DFT results

| Compound | Symmetry | Theory | Result |
|---|---|---|---|
| ZnIr<sub>2</sub>Ge | Fm-3m | PET-OMat-S (machine-learned potential) | Voigt–Reuss–Hill shear modulus 53.57 GPa; Hill-averaged Young's modulus 148.1 GPa; elastic tensor component C<sub>11</sub> 263.3 GPa; elastic tensor component C<sub>12</sub> 181.6 GPa; elastic tensor component C<sub>44</sub> 64.23 GPa; Poisson's ratio ν<sub>H</sub> in the Hill approximation 0.382 |
| Mg<sub>2</sub>ZnGeO<sub>4</sub> | C2/m | DD-RSH-CAM | onset of the high-absorption region (α ≥ 10/μm) 4.391 eV; reflectivity at 589 nm 13.20 %; refractive index at 589 nm 2.141; optical constant k at λ = 589 nm 0.000; refractive index at 193 nm 2.620; optical constant k at λ = 193 nm 0.734 |